Simulation summary

cyclo[C(CH3)(SiI3)CHCHCHCH]* splitting into cyclo[C(CH3)(SiI2)CHCHCHCH]* and I* on Si-terminated HfSi(210) (lattice axes b < c < a) by harmonic transition-state theory on optB88-vdW//rev-vdW-DF2 (remark: the same calculation in rev-vdW-DF2 missed its lab check on barriers; the barrier may be too low, as DFT didn't follow the whole path; it probably has a faster way to split) → 300 °C reverse rate constant per site at unit coverages, log10(k/s⁻¹) -2.1, log10 of the reaction probability per incident gas molecule at 300 °C 0.0